Simulation summary

Q: What does BEEF-vdW give for TiGeO4 (I-4, #82) (biaxial ε∥ = -0.75%, (001) plane)?
A: The electron effective mass is 2.32 m_e.

Q: What does r²SCAN+D3(BJ) give for LiCoCl3 (Cmc2_1, #36) (ferromagnetic)?
A: The magnetic moment is 0.60 μB/atom.

Task: estimate the DFT-HSE06 result for Ag2Cr2TiSe6 (P-31m, #162).
Answer: magnetic moment 0.55 μB/atom

Q: What does DFT-r2SCAN give for Ti2Fe2Rh2GaAl (P-4m2, #115) (strained +2.25% in shear between [100] and [001])?
A: The energy relative to the unstrained cell is 2.716 meV/atom and the shear stress is 2.974 GPa.

Task: estimate the DFT (LDA) result for Ag3Ge (P63/mmc) (remark: doubtful: it includes the strain energy of another functional's geometry).
Answer: formation energy 0.10 eV/atom

Q: What does DFT-r2SCAN give for Hf2NbVO8F2 (Cm) (remark: doubtful)?
A: The electron effective mass is 1.79 m_e.

Task: estimate the DFT-r2SCAN result for Ta4Pd3Au (Pm).
Answer: density 15.34 g/cm³, mean distance to the nearest neighbour 2.670 Å, lattice constant a 5.345 Å, lattice constant b 4.604 Å, lattice constant c 5.461 Å and β of the conventional cell 92.46 °

Q: What does DFT (LDA) give for ordered Sn0.2Ge0.2Si0.6 (C2/m, #12)?
A: The hole mass (harmonic mean over directions) is 0.132 m_e.

Task: estimate the r²SCAN+rVV10 result for Ti2Nb3Co5 (P4/mmm, #123) (lattice parameters set to Ti2Nb3Ru5 values).
Answer: density of states within about 0.2 eV of the Fermi level 0.611 states/eV per atom, spin polarisation near the Fermi level 62.98 % and largest spin moment on one atom 1.747 μB

Task: estimate the DFT-PBEsol result for Pt3Ni3Mg2 (Pmmm, #47) (lattice parameters set to Pt3Ni3Zn2 values).
Answer: bulk modulus 217 GPa

Q: What does PET-OMat-S (machine-learned potential) give for tetragonal Pt2Si (-1% [110] uniaxial strain)?
A: The energy relative to the unstrained cell is 1.339 meV/atom and the uniaxial stress, positive in tension is -2.876 GPa.

Task: estimate the MACE-MPA-0 (machine-learned potential) result for RhCo2Ru2Al5 (P4/mmm).
Answer: formation energy -0.72 eV/atom